First-principles data

Task: estimate the r2SCAN+rVV10 result for LaN3Re [Pm-3m].
Answer: ΔEf -1.0 eV/atom